Computed values

Compound, System, Method, Remark, Initial-state O 1s core-level binding energy shift relative to the O average in the defect-free film [eV], Initial-state chemical shift of the O 1s XPS binding energy from the same atom's defect-free value [eV]
amorphous InGaZnO4, "O atom (bonded to 2 In, 1 Ga and 1 Zn; 3.45 Å from the defect) at an O vacancy (charge +2; the missing O was bonded to 2 In and 1 Zn; nearest metals In at 2.0 Å, In at 2.1 Å, Zn at 2.8 Å, Zn at 3.5 Å and Ga at 3.6 Å)", r²SCAN, "not checked against measurements; a learned potential made the glass; includes a lasting rearrangement of the glass; without the cell's charged background, about 0.2 eV higher per unit of positive charge; with the core hole its sign may differ", 0.65, 0.07